C₃₂H₃₄N₂O₂S₂ (P-1, triclinic), at p = 1.5 GPa / rVV10 (remark: doubtful: the cell isn't fully relaxed; without LO-TO splitting) / maximum zone-center phonon frequency (no LO-TO splitting): 3165 cm^-1